First-principles data

At the r²SCAN+rVV10 level, Sn(iPr)(NMe2)3 adsorbed on α-cristobalite SiO2(101) with 4.9 single silanols per nm² (non-dissociative adsorption, θ = 0.61 nm⁻²) (remark: this method missed its lab check; at best metastable, as a reacted form is lower in r2SCAN+rVV10) shows an Ead (negative values indicate attraction to the surface) of -1.13 eV.